| Formula | Symmetry | Case | Method | Remark | Result |
|---|---|---|---|---|---|
| PtV₂Si₂ | P4/mbm | - | r2SCAN+rVV10 | doubtful: it includes the strain energy of another functional's geometry | enthalpy of formation -0.6 eV atom⁻¹ |
| TiNb₅W₂Al₄ | I4mm | under +3.6% shear between [110] and [001] | MACE-MPA-0 (machine-learned potential) | - | shear stress component 2.818 GPa |
| MgNi2Ga | P4/mmm | - | vdW-DF2 | - | volume per atom 14 A^3/atom |
| Zn5S4Se | R3m | - | PBEsol | without LO-TO splitting | ω_max(Γ) 335 cm-1 |
| AcLuO₂Se | C2/m | - | MACE-MPA-0+D3(BJ) (machine-learned potential) | - | bulk modulus B_0 93 GPa |
| WOF3 | Cmcm | +1.6% biaxial strain in the (100) plane | optB88-vdW | - | density of electronic states g(E) within roughly 0.2 eV on either side of the Fermi level 0.877 states/eV per atom; strain energy per atom 8.449 meV/atom; average in-plane stress (σ_xx + σ_yy)/2 (tensile > 0) 6.337 GPa |
| ZrNbZn6 | P4/mmm | - | PBEsol | - | bulk modulus B_0 123 GPa |
| La2Y2PSbBi2 | P2/m | +2.4% biaxial strain in the (100) plane | r2SCAN | - | maximum first-shell bond length around lanthanum 3.286 Å; strain perpendicular to the (100) plane -2.187 % |